Computed values

| compound | case | theory | remark | result |
|---|---|---|---|---|
| decomposition of adsorbed SiF₂(CH₃)₂ to adsorbed SiF₂CH₃ and adsorbed CH₃ on the Ru(0001) surface | - | rev-vdW-DF2 | this method missed its lab check | reaction barrier measured from the adsorbed reactant 0.79 eV; TS energy vs. gas-phase reactant 0.39 eV |
| *CH₃C(O)CHC(CH₂)O → *CH₃CCHC(CH₂)O + *O on NiSi₂(111) (Si-terminated) | - | r2SCAN+rVV10//rev-vdW-DF2 | the same calculation in rev-vdW-DF2 missed its lab check | reaction barrier measured from the adsorbed reactant 0.95 eV |
| Ti(NH₂)* → Ti* + NH₂* on the N/Ti-terminated (100) surface of TiN | - | rev-vdW-DF2 | this method missed its lab check | reaction barrier measured from the adsorbed reactant 1.53 eV |
| elementary step *SiH₃F → *SiH₃ + *F on the Si/Ti-terminated (131) facet of TiSi₂ (C54 structure, a < b < c) | - | RPBE//rev-vdW-DF2 | - | reaction barrier measured from the adsorbed reactant 0.30 eV; TS energy vs. gas-phase reactant -0.33 eV |
| the reaction Ir(C2H5)F5* → IrF5* + C2H5* on Al/Ir-terminated IrAl(110) | - | optB88-vdW//rev-vdW-DF2 | the same calculation in rev-vdW-DF2 missed its lab check; only an estimate, as no saddle converged | reaction barrier measured from the adsorbed reactant 0.73 eV |
| POF₃* → PF₂O* + F* on Mo(110) | - | rev-vdW-DF2 | this method missed its lab check | reaction barrier measured from the adsorbed reactant 0.00 eV; TS energy vs. gas-phase reactant -1.76 eV |
| the reaction MoN(CO)2* → MoN(CO)* + CO* on Mo/N-terminated β-Mo2N(001) | - | RPBE//rev-vdW-DF2 | the barrier may be far too high, as the path may not begin at the reactant's lowest pose; the saddle is mainly another motion than the bond's breaking | reaction barrier measured from the adsorbed reactant 0.96 eV |
| the reaction RhCl(PF3)* → RhCl* + PF3* on Rh(111) precovered with 4.0 I per nm² | 1.01 nm² cell | optB88-vdW//rev-vdW-DF2 | the same calculation in rev-vdW-DF2 missed its lab check on clean surfaces' barriers; the barrier may be too high, as the path starts above the reactants' lowest state | reaction barrier measured from the adsorbed reactant 1.11 eV; activation barrier for the back reaction starting from separately adsorbed products 1.25 eV; ΔEa,app (covered − clean), with gas-phase reference states 0.88 eV |
| SiCl₂F* → SiCl₂* + F* on the Si-terminated (101̄1) surface of hexagonal MoSi₂ | - | RPBE//rev-vdW-DF2 | - | reaction barrier measured from the adsorbed reactant 0.09 eV |
| surface reaction CH₃C(CH₃)NCCHN_ads → CH₃C(CH₂)NCCHN_ads + H_ads on CoSi(100), Co/Si termination | - | optB88-vdW//rev-vdW-DF2 | the same calculation in rev-vdW-DF2 missed its lab check | reaction barrier measured from the adsorbed reactant 0.64 eV |
| surface reaction AlClI_ads → AlI_ads + Cl_ads on NiAl(110), Al/Ni termination | - | optB88-vdW//rev-vdW-DF2 | the same calculation in rev-vdW-DF2 missed its lab check | reaction barrier measured from the adsorbed reactant 0.51 eV |
| AlH₃(N(CH₃)₃)(a) → AlH₂(N(CH₃)₃)(a) + H(a) on cobalt(0001) | - | rev-vdW-DF2 | this method missed its lab check; it probably has a faster way to split | reaction barrier measured from the adsorbed reactant 0.04 eV; TS energy vs. gas-phase reactant -2.86 eV |
| the reaction BCl* → B* + Cl* on Ni(111) | - | rev-vdW-DF2 | this method missed its lab check | reaction barrier measured from the adsorbed reactant 1.22 eV |
| Al(N(CH₃)₂)2Br* → Al(N(CH₃)₂)Br* + N(CH₃)₂* on the Al-terminated γ-TiAl(110) surface | - | r2SCAN+rVV10//rev-vdW-DF2 | the same calculation in rev-vdW-DF2 missed its lab check; the slab's lower magnetic state isn't used | reaction barrier measured from the adsorbed reactant 0.88 eV; TS energy vs. gas-phase reactant -2.18 eV |
| AlH₃(N(CH₃)₃)* decomposition to AlH₃* and N(CH₃)₃* on the aluminum-terminated (110) surface of Al₃Ti | - | optB88-vdW//rev-vdW-DF2 | the same calculation in rev-vdW-DF2 missed its lab check | reaction barrier measured from the adsorbed reactant 0.54 eV; TS energy vs. gas-phase reactant -0.84 eV |
| dissociation of Al(N(CH₃)₂)F₂* into Al(N(CH₃)₂)F* and F* on Al-terminated RuAl(100) | - | RPBE//rev-vdW-DF2 | - | reaction barrier measured from the adsorbed reactant 1.12 eV; TS energy vs. gas-phase reactant -0.82 eV |
| *SiBr₃Cl → *SiBr₃ + *Cl on Mo₃Si(110) (Si-terminated) | - | RPBE//rev-vdW-DF2 | DFT didn't follow the whole path; the reactant is unbound in this method, so this means little | reaction barrier measured from the adsorbed reactant 0.30 eV |
| c-C5H5(a) → c-[CCHCHCHCH](a) + H(a) on W(110) | - | r2SCAN+rVV10//rev-vdW-DF2 | the same calculation in rev-vdW-DF2 missed its lab check | reaction barrier measured from the adsorbed reactant 0.95 eV |
| the reaction Al(iPr-amd)(CH3)2* → Al(CH3)2* + iPr-amd* on Al-terminated θ-CuAl2(001) | iPr-amd: N,N'-diisopropylacetamidinate | optB88-vdW//rev-vdW-DF2 | the same calculation in rev-vdW-DF2 missed its lab check | reaction barrier measured from the adsorbed reactant 0.23 eV; TS energy vs. gas-phase reactant -0.93 eV |
| breakdown of Al(CH₂CHCH₂)I₂ already adsorbed on Al/Rh-terminated RhAl(110) into AlI₂* and CH₂CHCH₂* | - | r2SCAN+rVV10//rev-vdW-DF2 | the same calculation in rev-vdW-DF2 missed its lab check | reaction barrier measured from the adsorbed reactant 1.30 eV; TS energy vs. gas-phase reactant -2.56 eV |
| SiCl₂I(ads) → SiCl₂(ads) + I(ads) on Ni-terminated δ-Ni₂Si(100) (axes b < a < c) | - | optB88-vdW//rev-vdW-DF2 | the same calculation in rev-vdW-DF2 missed its lab check; a bond is so stretched that an adsorbate may be little more than its pieces | reaction barrier measured from the adsorbed reactant 0.29 eV |
| fragmentation of surface-bound CHC into surface-bound CH and a carbon adatom on the silicon-terminated (011) face of MnP-type RhSi (axes chosen so that b < a < c) | - | optB88-vdW//rev-vdW-DF2 | the same calculation in rev-vdW-DF2 missed its lab check | reaction barrier measured from the adsorbed reactant 2.63 eV |
| loss of CH₃* from Al(CH₃)* to leave Al* on the Cu(111) facet | - | RPBE//rev-vdW-DF2 | - | reaction barrier measured from the adsorbed reactant 1.80 eV |
| decomposition of the WF adsorbate to W and F adatoms on silicon-terminated tetragonal WSi₂(112) | - | RPBE//rev-vdW-DF2 | - | reaction barrier measured from the adsorbed reactant 1.16 eV |
| the reaction SiHBr2* → SiBr2* + H* on Si-terminated NbSi2(10-12) | - | optB88-vdW//rev-vdW-DF2 | the same calculation in rev-vdW-DF2 missed its lab check | reaction barrier measured from the adsorbed reactant 0.24 eV |
| *AlBr₂I → *AlBrI + *Br on Al₃Ta(110) (Al-terminated) | - | rev-vdW-DF2 | this method missed its lab check | reaction barrier measured from the adsorbed reactant 0.40 eV; TS energy vs. gas-phase reactant -2.13 eV |
| the reaction CH2CO* → CH2C* + O* on Ir(111) | - | rev-vdW-DF2 | this method missed its lab check | reaction barrier measured from the adsorbed reactant 1.32 eV; TS energy vs. gas-phase reactant -0.52 eV |
| reaction Ta((CH3)3CN)(N(CH3)2)3* → Ta(CH3C(CH2)(CH3)N)(N(CH3)2)3* + H* on Si-terminated TaSi2(10-12) | - | rev-vdW-DF2 | this method missed its lab check | reaction barrier measured from the adsorbed reactant 1.42 eV; TS energy vs. gas-phase reactant -0.88 eV |
| splitting of surface-bound Si₃H₈ into surface-bound SiH₃SiH₂ and SiH₃ on the Si-terminated (210) face of TiSi (b shortest, a longest) | - | optB88-vdW//rev-vdW-DF2 | the same calculation in rev-vdW-DF2 missed its lab check; an adsorbate has partly split; it probably has a faster way to split | reaction barrier measured from the adsorbed reactant 0.35 eV |